According to r2SCAN+rVV10, rhombohedral Pt3PdS8 (R-3m) has a depth of the monolayer valence band maximum below the vacuum level of 6.64 eV, a monolayer EA of 5.21 eV, a layer height h from lowest to highest nucleus of 2.50 Å, a monolayer strain on release from the crystal of -0.2 %, an interlayer spacing in the crystal of 5.52 Å and a d_min (interlayer, atom to atom) of 3.64 Å.
According to DFT-HSE06, an orthorhombic AlGaInSb3(001) slab (Imm2) (outermost layer a half-occupied layer of In, subsurface Sb and Ga, from the bulk band edges) has a VBM depth below vacuum of 4.50 eV.
At the DFT-r2SCAN level, Ag/Pd site exchange in tetragonal AgPd4Sc5 (P4/mmm) (charge: 0) shows an E_f (close antisite pair) of 0.11 eV.
At the DFT-r2SCAN level, a monoclinic Sn7Cu2Ca6(201) slab (C2/m) (outermost layer a half-occupied layer of Sn, subsurface Ca) shows a mean tensile surface stress (τ11 + τ22)/2 of 0.6 N/m.
At the r2SCAN with HSE06 band edges level, O vacancy in Sr7Hf(BO3)6 (R-3) (site 18f at 0.01 0.74 0.8, in the growth that favours it most) shows a formation energy with the Fermi level at midgap of 1.61 eV.
At the r2SCAN with HSE06 band edges level, O_F in triclinic TaZnO3F (P-1) (remark: further charges may be stable) shows a number of unpaired electrons per defect of charge 0 of 1 and a number of unpaired electrons per defect of charge -1 of 0.00.
According to r2SCAN+rVV10 with HSE06 band edges, F vacancy in BiF5 (I4/m) (site 8h at 0.1 0.3 0, in equilibrium with the phases into which the crystal would decompose) has a formation energy with the Fermi level at midgap of 0.71 eV.
At the r2SCAN+rVV10 with HSE06 band edges level, Co_Cu in chalcostibite copper antimony disulfide shows a number of unpaired electrons per defect of charge +1 of 3, a number of unpaired electrons per defect of charge 0 of 2, a number of unpaired electrons per defect of charge -1 of 1 and a number of unpaired electrons per defect of charge -2 of 0.00.
At the r2SCAN with HSE06 band edges level, V_N in monoclinic ordered Sc0.125Al0.875N (Cm) (Wyck. 2a, frac. coords. 0.76 0 0.65) (remark: further charges may be stable) shows a number of unpaired electrons per defect of charge +3 of 0.00, a number of unpaired electrons per defect of charge +2 of 1, a number of unpaired electrons per defect of charge +1 of 0.00, a number of unpaired electrons per defect of charge 0 of 1, a number of unpaired electrons per defect of charge -1 of 2 and a number of unpaired electrons per defect of charge -2 of 1.
At the DFT-r2SCAN level, a cubic HfRu2Si(111) slab (Fm-3m) (outermost layer a half-occupied layer of Hf, subsurface Ru, from the bulk band edges) shows a VBM depth below vacuum of 2.87 eV.
At the r2SCAN+rVV10 with HSE06 band edges level, Te_Cd in orthorhombic ordered CdTe0.75Se0.25 (Pmm2) (Wyck. 1a, frac. coords. 0 0 0) (remark: further charges may be stable) shows a (+2/+1) double donor level above the valence band of 0.13 eV, a (+2/+1) double donor level below the conduction band of 1.26 eV, a (+1/0) donor level above the valence band of 0.52 eV, a (+1/0) donor level below the conduction band of 0.88 eV, a (0/-2) transition level above the valence band of 1.31 eV and a (0/-2) transition level below the conduction band of 0.08 eV.
At the DFT-r2SCAN level, the O_i-Al_Si complex in 4H-silicon carbide shows a (+1/0) donor level above the valence band of -0.02 eV, a (0/-1) acceptor level above the valence band of 1.11 eV and a (-1/-3) transition level above the valence band of 2.44 eV.